Calculated properties

When the neutral Ta vacancy in Ta3Ni (space group Pm-3n) (32-atom supercell, Ni-rich conditions) is calculated with HSE06 (remark: doubtful: it includes the strain energy of another functional's geometry), the formation energy is 2.44 eV.

When neutral Mn on the Mg site (next to 12 Mg) in Mg14MnBi (space group P-6m2) (32-atom supercell, referenced to the pure elements) is calculated with r2SCAN, the formation energy is 0.19 eV.

When the neutral Se vacancy (site 1 of 4) in ordered W0.5Mo0.5Se2 (space group R3m) (24-atom supercell, referenced to the pure elements) is calculated with LDA (remark: doubtful: it includes the strain energy of another functional's geometry), the formation energy is 3.40 eV.

When a neutral S-on-Hg antisite in Cd4Hg2S5Te (space group C222) (24-atom cell, from the pure elements) is calculated with HSE06 (remark: doubtful: it includes the strain energy of another functional's geometry), the formation energy is 2.44 eV.

We ran r2SCAN on neutral interstitial H in Na2NiPbO4 (space group P2/m) (32-atom supercell, referenced to the pure elements) and found that its formation energy is 0.49 eV.

We ran HSE06 on the neutral B vacancy in SrRh2B2N (space group I4/mmm) (30-atom supercell, referenced to the pure elements) (remark: doubtful: it includes the strain energy of another functional's geometry) and found that its formation energy is 4.56 eV.

We ran r2SCAN+SOC on the neutral In vacancy in Ag8In2Sn (space group P-1) (33-atom supercell, referenced to the pure elements) (remark: doubtful: it includes the strain energy of another functional's geometry) and found that its formation energy is 0.75 eV.

When a neutral Cd vacancy (site 3 of 3) in Cd3InAlO6 (space group R3m) (33-atom cell, from the pure elements) is calculated with r2SCAN+rVV10, the formation energy is 5.73 eV.

We ran LDA on the neutral Ge vacancy in La5SnGe2 (space group Fmmm) (32-atom supercell, referenced to the pure elements) (remark: doubtful: it includes the strain energy of another functional's geometry) and found that its formation energy is 2.77 eV.

We ran r2SCAN on a neutral La vacancy (12-fold site) in La3Pt4Zn4 (space group C2/m) (33-atom cell, from the pure elements) and found that its formation energy is 3.26 eV.

When the neutral C vacancy (site 2 of 3) in monoclinic V6C5 (space group C2/m) (33-atom supercell, V-rich conditions) is calculated with PBEsol, the formation energy is 0.12 eV.

We ran HSE06 on the neutral S vacancy in Na2Nb2Se3S (space group P3m1) (32-atom supercell, referenced to the pure elements) and found that its formation energy is 4.36 eV.